Computed values

crystal, space group, case, theory, interatomic separation r(P-C) for the 4 C atoms closest to P [Å], longitudinal force constant ΦL(P–C) for the 4 C atoms nearest to P [eV/Å²]
3C-carborundum, #216, "phosphorus incorporated on the silicon sublattice, charge +1", PBEsol, 1.82, 10.1